Calculated properties

DFT-r2SCAN run on Al2InGa3P6 (Cm) finished: average distance d_avg from In to the 4 nearest atoms = 2.568 Å, average distance d_avg from Al to the 4 nearest atoms = 2.433 Å
DFT-PBE run on (100)-oriented NiIrLaAs₂ surface (P4/nmm), 6.5 Å thick layer finished: specific surface energy = 1.01 J/m2
DFT-r2SCAN run on CoCu3 (Cmcm), (001) surface, 5.3 Å film (remark: doubtful: it includes the strain energy of another functional's geometry) finished: specific surface energy = 1.89 J/m2
PBE0@PBE run on YOI (P4/nmm), freestanding sheet, 2-layer-thick film finished: valence band maximum below the vacuum level = 7.27 eV
DFT-PBE run on (010)-oriented MoPAs surface (Cmc2₁), 11.6 Å thick layer finished: work function Φ = 4.74 eV
DFT-r2SCAN run on V2AlC MAX phase (P63/mmc), Mo substituting for V, 1 in 16 finished: electronic DOS in a window of about ±0.4 eV centered on the Fermi energy = 0.527 states/eV per atom
DFT-PBE run on (001)-oriented CoIrSi₂ surface (P2₁), 4.6 Å thick layer finished: average distance from each atom to its closest neighbor = 2.331 Å, slab thickness between the outermost nuclei = 2.872 Å, shortest nearest-neighbor distance = 2.285 Å
DFT-PBEsol run on (001)-oriented TiTa₂C₃ surface (Immm), 18.7 Å thick layer finished: electronic DOS in a window of about ±0.2 eV centered on the Fermi energy = 0.332 states/eV per atom
DFT-PBE run on ZrSiC₂ (P3m1) finished: lattice parameter a = 3.342 Å, c-axis length = 11.13 Å
rigid-ion Morse (force field) run on ordered Zr₀.₇₅Ti₀.₂₅O₂ (I-42m) finished: mean atomic volume = 11.2 Å^3/atom
DFT-r2SCAN run on Ga₅BP₆ (P3m1), Si_P (site 3 of 6), on 1 of 18 sublattice sites finished: lattice parameter a = 3.737 Å, c-axis length = 18.73 Å, mean distance between the dopant and its 4 nearest neighbours = 2.343 Å, lattice volume change on a per-atom basis = 0.311 %
DFT-PBE run on HfSnGeSiO8 (P-1) finished: mixing enthalpy with respect to C2/m Sn₂GeSiO₈ and C2/m Hf₂GeSiO₈ = 8.185 meV/atom, hole eff. mass (directional harmonic avg.) = 1.607 m_0
DFT-PBE run on (0001)-oriented corundum-type In₂O₃ surface (R-3c), 9.7 Å thick layer finished: valence band maximum below the vacuum level = 6.49 eV [experiment: In2O3 (Ia-3): ionisation energy 8.15 eV]
PBE0@PBE run on (10-11)-oriented ilmenite NaSbO₃ surface, 18.0 Å thick layer finished: calculated band gap = 4.18 eV [experiment: bulk NaSbO3 (ilmenite, R-3): band gap 3.6 eV]
DFT-r2SCAN run on (11-20)-oriented YLa surface (P3m1), 3.7 Å thick layer (remark: doubtful: this method may have relaxed the cell to another structure than the given one) finished: electronic DOS in a window of about ±0.2 eV centered on the Fermi energy = 2.712 states/eV per atom
DFT-PBEsol run on Au₂Mn (I4/mmm) finished: ΔHf = -0.04 eV per atom
vdW-DF-cx run on IrMnBr₆ (C2/c) finished: maximum site-projected spin moment = 3.802 Bohr magnetons
DFT-r2SCAN run on LiC₁₂ (P6/mmm), freestanding sheet, 2-layer-thick film (remark: doubtful: it includes the strain energy of another functional's geometry) finished: cleavage energy = 0.12 J/m2
r²SCAN+rVV10 run on LiSrTiH6 (F-43m), Cd substituting for Li, 1 in 4 finished: calculated highest occupied to lowest unoccupied eigenvalue gap = 0.000 eV
DFT-PBEsol run on (10-10)-oriented V₂ZrN₃ surface (P-3m1), 5.2 Å thick layer finished: electronic DOS in a window of about ±0.2 eV centered on the Fermi energy = 0.498 states/eV per atom
MACE-MPA-0 (machine-learned potential) run on CsRbPb2Sn2O7 (P3) finished: mean atomic volume = 23.6 Å^3/atom
DFT-PBEsol run on (0001)-oriented VGe₂ surface (P6₂22), 6.6 Å thick layer finished: magnetic moment = 0.28 Bohr magnetons per atom
DFT (LDA) run on B-type Sc2O3 (C2/m), F substituting for O (site 2 of 5), 1 in 18 (remark: doubtful: it includes the strain energy of another functional's geometry) finished: substitution energy E_sub = 0.73 eV
DFT-PBEsol run on (111)-oriented C surface (Fd-3m), slab thickness 12.4 Å, H-passivated (remark: doubtful: it includes the strain energy of another functional's geometry) finished: surface formation energy with respect to the bulk and H₂ molecules = -0.940 J/m2